With r²SCAN, we obtain for the (100) surface of Gd2CuO4 (gadolinium cuprate) (space group Cmce, #64) (terminated by a half layer of CuO2, with Gd beneath) a tensile surface stress averaged over directions of -0.4 N/m.